## CsBC (P-6m2, hexagonal)
DFT (PBEsol) results
theoretical density: 6.004 g/cc
mean nearest-neighbour (NN) spacing: 2.172 Å
cell length a: 3.025 Å
c-axis lattice parameter: 5.436 Å
mean distance d_avg of the 18 nearest atoms from the Cs site: 3.162 Å

## Mo₆GeSi (Pm-3, cubic)
DFT (r2SCAN) results
theoretical density: 9.488 g/cc
mean nearest-neighbour (NN) spacing: 2.511 Å
cell length a: 4.910 Å
mean distance d_avg of the 12 nearest atoms from the Ge site: 2.750 Å

## BiInS₃ (Cmc2₁, orthorhombic)
r2SCAN+D3(BJ) results
theoretical density: 5.558 g/cc
mean nearest-neighbour (NN) spacing: 2.605 Å
cell length a: 3.807 Å
b lattice parameter: 19.23 Å
c-axis lattice parameter: 6.855 Å
mean distance d_avg of the 3 nearest atoms from the Bi site: 2.674 Å

## Mg2Zn2S3Se (P3m1)
hybrid DFT (HSE06) results
theoretical density: 3.319 g/cc
mean nearest-neighbour (NN) spacing: 2.391 Å
cell length a: 3.980 Å
c-axis lattice parameter: 12.93 Å
mean distance d_avg of the 4 nearest atoms from the Zn site: 2.412 Å

## MoNbTi₃Ge₃ (P4mm, tetragonal)
DFT (r2SCAN) results
theoretical density: 7.006 g/cc
mean nearest-neighbour (NN) spacing: 2.691 Å
cell length a: 3.790 Å
c-axis lattice parameter: 9.081 Å
mean distance d_avg of the 12 nearest atoms from the Ge site: 2.889 Å

## Ni₂Si (P-62m, hexagonal)
DFT (r2SCAN) results
theoretical density: 7.538 g/cc
mean nearest-neighbour (NN) spacing: 2.327 Å
cell length a: 6.402 Å
c-axis lattice parameter: 2.709 Å
mean first-shell distance ⟨R⟩ for the Ni site: 2.441 Å
expt.: Ni2Si (Pnma): density 7.4 g/cm³ (300 K)

## Zn₆NbZrY₄ (C2/m, monoclinic)
DFT (r2SCAN) results
theoretical density: 6.293 g/cc
mean nearest-neighbour (NN) spacing: 2.922 Å
cell length a: 14.62 Å
b lattice parameter: 4.878 Å
c-axis lattice parameter: 8.395 Å
conventional unit cell angle β: 124.7 deg

## Sn₂Ru₆Zr₃Ge (Immm, orthorhombic)
DFT (r2SCAN) results
theoretical density: 10.18 g/cc
mean nearest-neighbour (NN) spacing: 2.728 Å
cell length a: 4.507 Å
b lattice parameter: 6.377 Å
c-axis lattice parameter: 13.51 Å
average distance from Sn to its 8 nearest neighbors: 2.778 Å

## GaZn₂Y₃ (P-3m1, trigonal)
DFT (r2SCAN) results
theoretical density: 5.698 g/cc
mean nearest-neighbour (NN) spacing: 3.030 Å
cell length a: 5.042 Å
c-axis lattice parameter: 6.185 Å
mean first-shell distance ⟨R⟩ for the Y site: 3.248 Å

## Cd₃ZnSSe₂Te (Cm, monoclinic)
hybrid DFT (HSE06) results
theoretical density: 5.356 g/cc
mean nearest-neighbour (NN) spacing: 2.555 Å
cell length a: 14.26 Å
b lattice parameter: 4.270 Å
c-axis lattice parameter: 7.457 Å
conventional unit cell angle β: 100.4 deg

## W₂TiTa (P2/m, monoclinic)
DFT (r2SCAN) results
theoretical density: 15.08 g/cc
mean nearest-neighbour (NN) spacing: 2.752 Å
cell length a: 2.787 Å
b lattice parameter: 4.500 Å
c-axis lattice parameter: 5.313 Å
conventional unit cell angle β: 99.74 deg

## Zn2C (P-3m1)
DFT (r2SCAN) results
theoretical density: 6.218 g/cc
mean nearest-neighbour (NN) spacing: 2.127 Å
cell length a: 3.343 Å
c-axis lattice parameter: 3.939 Å
mean distance d_avg of the 3 nearest atoms from the Zn site: 2.127 Å

## Cu₂Be₂Ca₃As₄ (P-3m1, trigonal)
DFT (r2SCAN) results
theoretical density: 4.473 g/cc
mean nearest-neighbour (NN) spacing: 2.512 Å
cell length a: 4.057 Å
c-axis lattice parameter: 14.72 Å
mean distance d_avg of the 7 nearest atoms from the Be site: 2.601 Å

## Na2InSbI6 (R3)
hybrid DFT (HSE06) results
theoretical density: 4.126 g/cc
mean nearest-neighbour (NN) spacing: 3.111 Å
cell length a: 8.085 Å
c-axis lattice parameter: 22.26 Å
mean distance d_avg of the 6 nearest atoms from the Sb site: 3.039 Å

## C₂GeSi₉ (P3m1, trigonal)
DFT (r2SCAN) results
theoretical density: 2.840 g/cc
mean nearest-neighbour (NN) spacing: 2.138 Å
cell length a: 3.604 Å
c-axis lattice parameter: 18.16 Å
mean distance d_avg of the 4 nearest atoms from the C site: 2.104 Å

## NaCsSeF₆ (P312, trigonal)
DFT (r2SCAN) results
theoretical density: 3.182 g/cc
mean nearest-neighbour (NN) spacing: 2.105 Å
cell length a: 5.765 Å
c-axis lattice parameter: 6.326 Å
mean distance d_avg of the 6 nearest atoms from the Na site: 2.301 Å